Computed values

| Compound | Symmetry | Case | Method | Remark | Result |
|---|---|---|---|---|---|
| CoNiSi2 | P21 | - | r2SCAN+rVV10 | - | density of states within about 0.2 eV of the Fermi level 0.385 states/eV per atom |
| TaNbN2 | Imm2 | (100) surface, 5.9 Å film | PBEsol | - | density of states within about 0.2 eV of the Fermi level 0.619 states/eV per atom |
| Mo₂C (dimolybdenum carbide) | Pbcn, no. 60 | (001) slab, 5.2 Å film | PBE | - | density of states within about 0.2 eV of the Fermi level 0.690 states/eV per atom |
| TaWN₂ | P3m1, no. 156 | - | LDA | - | density of states within about 0.2 eV of the Fermi level 0.759 states/eV per atom; mean Fermi velocity 2.722 10⁵ m/s |
| MoReS₄ | Pm, no. 6 | - | LDA | - | density of states within about 0.2 eV of the Fermi level 0.458 states/eV per atom |
| Ti2NbN3 | I4/mmm | (001) surface, 12.9 Å film | revPBE | - | density of states within about 0.2 eV of the Fermi level 0.481 states/eV per atom |
| Ta₂NbC₃(001) slab | Immm, no. 71 | 18.9 Å film | PBEsol | - | density of states within about 0.2 eV of the Fermi level 0.373 states/eV per atom |
| ordered W₀.₂₅Mo₀.₇₅N(112̄0) slab | P6̄m2, no. 187 | 4.3 Å film | PBE | - | density of states within about 0.2 eV of the Fermi level 0.480 states/eV per atom |
| hcp cobalt(0001) slab | - | 10.1 Å film | PBE | - | density of states within about 0.2 eV of the Fermi level 0.984 states/eV per atom; spin polarisation near the Fermi level -68.21 %; largest spin moment on one atom 1.742 μB |
| PtPd₅Si₃(010) slab | Amm2, no. 38 | 5.6 Å film | PBEsol | - | density of states within about 0.2 eV of the Fermi level 0.305 states/eV per atom |
| TiPtSe₂Te₂ | Pm, no. 6 | two-dimensional (2D) nanosheet, 2 layers | r2SCAN+rVV10 | - | density of states within about 0.2 eV of the Fermi level 0.203 states/eV per atom |
| bcc iron(001) slab | - | 9.8 Å film | PBEsol | - | density of states within about 0.2 eV of the Fermi level 1.196 states/eV per atom; spin polarisation near the Fermi level -8.71 %; largest spin moment on one atom 2.856 μB |
| CuSn₄ | Ccce, no. 68 | - | LDA | - | density of states within about 0.2 eV of the Fermi level 0.418 states/eV per atom |
| MnOF | Pnma, no. 62 | two-dimensional (2D) nanosheet, 2 layers | r2SCAN+rVV10 | - | density of states within about 0.2 eV of the Fermi level 0.159 states/eV per atom; spin polarisation near the Fermi level 100 %; largest spin moment on one atom 3.807 μB |
| MnAs | Pnma | (100) surface, 8.1 Å film | PBEsol | - | density of states within about 0.2 eV of the Fermi level 0.647 states/eV per atom; spin polarisation near the Fermi level -20.05 %; largest spin moment on one atom 3.169 μB |
| Ti₂CN(010) slab | Cmmm, no. 65 | 17.0 Å film | r2SCAN | - | density of states within about 0.2 eV of the Fermi level 0.276 states/eV per atom |
| PdCrSb₂ | - | (101̄0)-oriented film, about 7 Å thick, with Si for the outermost Sb | PBEsol | - | density of states within about 0.2 eV of the Fermi level 0.612 states/eV per atom; spin polarisation near the Fermi level 1.26 %; largest spin moment on one atom 2.928 μB |
| Ti₂CoAl₃ | P4mm, no. 99 | - | RPBE | - | density of states within about 0.2 eV of the Fermi level 0.812 states/eV per atom |
| lacunar spinel GaNb₄Se₈(001) slab | - | 5.2 Å film | PBEsol | - | density of states within about 0.2 eV of the Fermi level 0.721 states/eV per atom |
| W₂CoB₂(100) slab | Immm, no. 71 | 4.7 Å film | RPBE | - | density of states within about 0.2 eV of the Fermi level 0.826 states/eV per atom |
| PtNiSi2 | Pmc21 | (110) surface, 8.8 Å film | r2SCAN | - | density of states within about 0.2 eV of the Fermi level 0.355 states/eV per atom |
| WCrSi₄(100) slab | Cmmm, no. 65 | 4.4 Å film | LDA | doubtful | density of states within about 0.2 eV of the Fermi level 0.781 states/eV per atom |
| ordered Zr₀.₅Ti₀.₅Si(100) slab | Pmn2₁, no. 31 | 7.4 Å film | LDA | - | density of states within about 0.2 eV of the Fermi level 0.615 states/eV per atom |
| TiWGe₂Si₂(110) slab | F222, no. 22 | 8.2 Å film | PBEsol | - | density of states within about 0.2 eV of the Fermi level 0.589 states/eV per atom |
| Pt (platinum) | - | (111)-oriented film, about 9 Å thick, with Ru for the outermost Pt | PBE | - | density of states within about 0.2 eV of the Fermi level 1.654 states/eV per atom |
| ZrSeTe | P3m1, no. 156 | two-dimensional (2D) nanosheet, 3 layers | optB86b-vdW | - | density of states within about 0.2 eV of the Fermi level 0.254 states/eV per atom |
| CaF2-type cobalt disilicide | - | - | LDA | - | density of states within about 0.2 eV of the Fermi level 0.342 states/eV per atom; mean Fermi velocity 7.516 10⁵ m/s |
| TaW₂Mo(001) slab | C2/c, no. 15 | 6.8 Å film | WC | - | density of states within about 0.2 eV of the Fermi level 0.947 states/eV per atom |
| IrCo₂Ni(110) slab | Pmmm, no. 47 | 4.2 Å film | PBE | not the ground state | density of states within about 0.2 eV of the Fermi level 1.476 states/eV per atom; spin polarisation near the Fermi level -49.92 %; largest spin moment on one atom 1.811 μB |
| In₃Sn(010) slab | Cm, no. 8 | 5.5 Å film | PBE | - | density of states within about 0.2 eV of the Fermi level 0.708 states/eV per atom |
| ordered NiGe₀.₅Si₀.₅ | P2₁, no. 4 | - | PBE | - | density of states within about 0.2 eV of the Fermi level 0.389 states/eV per atom |
| Ni₃Cd₂Sn₂(110) slab | C2/m, no. 12 | 3.9 Å film | PBE | - | density of states within about 0.2 eV of the Fermi level 0.722 states/eV per atom |